Calculated properties

LAK on r2SCAN geometries gives an H atom (neighbours Ga at 1.63 Å (which has 3 O), Zn at 1.74 Å (3 O); nearest O at 2.71 and 2.77 Å) at an O vacancy holding one H (charge 0; as H on metal; the missing O was bonded to 2 Ga and 1 Zn; nearest metals Zn at 1.7 Å, Ga at 1.7 Å, Ga at 2.7 Å, Ga at 3.6 Å and In at 3.8 Å) in amorphous InGaZnO4 with a low mass density of 4.75 g cm⁻³ (remark: a learned potential made the glass; it may ionize in a larger cell; this form is never the stable one in HSE06) an integrated s spin density within the atom's PAW sphere of 0.002 electrons.